Simulation summary

compound; case; theory; remark; result
the 180° domain wall on (11-20) in wurtzite Zn0.917Be0.083O; the armchair inversion boundary, one random arrangement of 240 sites; r²SCAN+rVV10; -; "lattice constant a (of a single domain) 3.176 Å; lattice constant c (of a single domain) 5.131 Å"
AlN (wurtzite), Cr content 8.33% of cation sites; unstressed, disorder represented by a single Al44Cr4N48 quasirandom cell; r²SCAN; not checked against measurements; "lattice constant a 3.129 Å; lattice constant c 4.960 Å"